| Formula | Symmetry | System | expt. | Method | Remark | Workfunction [eV] |
|---|---|---|---|---|---|---|
| HfZrC2 | P-6m2 | (11-20) surface, 10.0 Å film | - | DFT (PBEsol) | - | 3.57 |
| PtSTe | P3m1 | ultrathin sheet, 4 monolayers | - | DFT-LDA | doubtful | 4.30 |
| (10-10) hexagonal palladium silicide surface | - | 22.2 Å thin film | Pd2Si (P-62m): work function 5.1 eV (approximate mid-value of reported values) | r2SCAN meta-GGA | - | 4.73 |
| Co (cobalt) | Fm-3m | (110) surface plane, 5.0 Å thin film | Co (fcc, Fm-3m): work function 5 eV | DFT (PBE) | - | 4.39 |